First-principles data

When Sn2Si5Ge7 (space group No. 44) (Imm2-type order, 48% pairs of dissimilar atoms) is calculated with PET-OMAD-S (machine-learned potential), the energy relative to the Imm2 order with 29% unlike pairs is -3.622 meV/atom.
We ran Stillinger-Weber (force field) on Hg5S2Se2Te (space group I-4m2) (Imm2 order with 57% unlike pairs) and found that its energy relative to the Imm2 order with 29% unlike pairs is 0.350 meV/atom.